Calculated properties

Task: estimate the HSE06 (on a learned potential's structures, which DFT didn't relax again where its forces were small, with any size correction from that potential's own relaxations, and in HSE06's lattice) result for melilite-type MgBa2Si2O7.
Answer: HSE06 diffusion barrier for interstitial copper along the most favourable path 0.379 eV

Task: estimate the HSE06 (on a learned potential's structures, which DFT didn't relax again where its forces were small, with any size correction from that potential's own relaxations, and in HSE06's lattice) result for geikielite (MgTiO3) (R-3) (ion: Cu, by: interstitial, directions: 1).
Answer: HSE06 diffusion barrier for interstitial copper along the most favourable path 1.007 eV

Task: estimate the a search for hops corrected in HSE06 (with a learned potential, which alone relaxed some or all structures) result for pyrochlore Mn2Y2O7.
Answer: HSE06 diffusion barrier for interstitial copper along the most favourable path 1.975 eV

Task: estimate the a search for hops corrected in HSE06 (with a learned potential, which alone relaxed some or all structures) result for BeZnO2 (Pna21, #33) (ion: Cu, by: interstitial, directions: 1).
Answer: HSE06 diffusion barrier for interstitial copper along the most favourable path 0.371 eV

Task: estimate the HSE06 (on a learned potential's structures, which DFT didn't relax again where its forces were small, with any size correction from that potential's own relaxations, and in HSE06's lattice) result for weberite-type Ca2Sb2O7.
Answer: HSE06 diffusion barrier for interstitial copper along the most favourable path 0.865 eV

Q: What does a search for hops corrected in HSE06 (with a learned potential, which alone relaxed some or all structures) give for CaTeO4 (Pbcn, #60)?
A: The HSE06 diffusion barrier for interstitial copper along the most favourable path is 1.525 eV.

Task: estimate the HSE06 (on a learned potential's structures, which DFT didn't relax again where its forces were small, with any size correction from that potential's own relaxations, and in HSE06's lattice) result for La3In5O12 (Ia-3d).
Answer: HSE06 diffusion barrier for interstitial copper along the most favourable path 0.77 eV

Q: What does a search for hops corrected in HSE06 (with a learned potential, which alone relaxed some or all structures) give for CaSiO3-walstromite (ion: Cu, by: interstitial, directions: 1) (remark: here with no correction for the supercell's size)?
A: The HSE06 diffusion barrier for interstitial copper along the most favourable path is 0.87 eV.

Q: What does HSE06 (on a learned potential's structures, which DFT didn't relax again where its forces were small, with any size correction from that potential's own relaxations, and in HSE06's lattice) give for V3Mn2O8 (C2/m, #12)?
A: The HSE06 diffusion barrier for interstitial copper along the most favourable path is 0.125 eV.

Q: What does HSE06 (on a learned potential's structures, which DFT didn't relax again where its forces were small, with any size correction from that potential's own relaxations, and in HSE06's lattice) give for Cr3NaO8 (C2/m, #12)?
A: The HSE06 diffusion barrier for interstitial copper along the most favourable path is 0.602 eV.

Q: What does a search for hops corrected in HSE06 (with a learned potential, which alone relaxed some or all structures) give for ordered spinel Al5LiO8?
A: The HSE06 diffusion barrier for interstitial copper along the most favourable path is 1.253 eV.

Task: estimate the a search for hops corrected in HSE06 (with a learned potential, which alone relaxed some or all structures) result for SrGeTeO6 (P312, #149) (ion: Cu, by: interstitial, directions: 1) (remark: here with no correction for the supercell's size).
Answer: HSE06 diffusion barrier for interstitial copper along the most favourable path 0.448 eV